Simulation summary

crystal	space group	theory	heat of formation [eV atom⁻¹]
SrCaMg2Hg4Al4	C2/m	PET-MAD-S 1.6 (machine-learned potential)	-0.28